Calculated properties

Task: estimate the a tunnelling model on r2SCAN (VASP, relaxed) result for Ga for Ge in the film (site 15, with 5 Ti, 2 Ge and 2 Si as neighbours) at a contact of amorphous Ti0.50(Si,Ge)0.50 on Si0.5Ge0.5, wide sample 4.
Answer: log10(contact resistivity in ohm-cm²) -9.03